{"formula": "Sn3GeSi2N8", "sg": "C2", "xc": "PBE", "lattice constant a [Å]": 9.865, "lattice constant b [Å]": 7.199, "lattice constant c [Å]": 6.854, "density [g/cm³]": 5.581, "mean distance to the nearest neighbour [Å]": 1.823, "β of the conventional cell [°]": 133.1}
{"formula": "magnesium zinc oxide Mg5Zn2O7", "sg": "C2/m", "xc": "r2SCAN", "lowest optical phonon at the zone centre (negative if imaginary) [cm⁻¹]": 163.9, "mean electronic relative permittivity": 3.433, "long-wavelength refractive index (mean over directions)": 1.853}
{"formula": "intermetallic Nb6InPb", "sg": "Pm-3", "xc": "PBEsol", "density of states within about 0.2 eV of the Fermi level [states/eV per atom]": 1.506}
{"formula": "intermetallic Au2CuSn3", "sg": "C2/m", "xc": "MACE-MPA-0 (machine-learned potential)", "remark": "without LO-TO splitting", "highest zone-center phonon [cm-1]": 179}
{"formula": "SnGeSe2", "sg": "Pmc21", "case": "-4.5% uniaxial strain along [100]", "xc": "r2SCAN+rVV10", "lowest optical phonon at the zone centre (negative if imaginary) [cm⁻¹]": 30.98}
{"formula": "indium scandium oxide InScO3", "sg": "P6_3/mmc", "case": "(0001) in-plane biaxial strain of +1%", "xc": "r2SCAN0", "theoretical smallest direct gap [eV]": 4.952}
{"formula": "strontium ruthenium tin oxide Sr3Ru2SnO9", "sg": "P4/mmm", "xc": "MACE-MPA-0 (machine-learned potential)", "volume [Å³/atom]": 13.1}
{"formula": "barium strontium hafnium oxide BaSrHf2O6", "sg": "P4/mmm", "case": "+1.2% uniaxial deformation along [110]", "xc": "PBEsol", "remark": "doubtful", "hole mass (harmonic mean over directions) [m_e]": 1.183}
{"formula": "silver aluminum chloride AgAlCl4", "sg": "P-42c", "xc": "PBEsol0", "theoretical smallest direct gap [eV]": 5.871}
{"formula": "iridium platinum silicide IrPtSi2", "sg": "P2_1/m", "case": "(001) in-plane biaxial strain of -1.2%", "xc": "PBE", "volume [Å³/atom]": 14.7}
{"formula": "barium silver tin sulfide BaAg2SnS4", "sg": "I222", "case": "applied [100]–[010] shear of +6.75%", "xc": "HSE06", "theoretical band gap [eV]": 1.12, "experiment": "unstrained BaAg2SnS4 (orthorhombic, I222): band gap = 1.88 eV (single crystal)"}
{"formula": "copper gallium oxide CuGaO2", "sg": "Cmmm", "case": "starting from Cmmm polymorph 1", "xc": "PBEsol", "lattice constant a [Å]": 7.550, "lattice constant b [Å]": 8.463, "lattice constant c [Å]": 3.085, "density [g/cm³]": 5.568, "mean distance to the nearest neighbour [Å]": 1.910, "shortest distance from Cu to another atom [Å]": 2.030, "experiment": "CuGaO2 (R-3m): density = 6.034 g/cm³ (X-ray)"}